First-principles data

Task: estimate the r2SCAN result for Nb<sub>2</sub>AlC MAX phase in P6<sub>3</sub>/mmc.
Answer: density of states within about 0.2 eV of the Fermi energy 0.376 states/eV per atom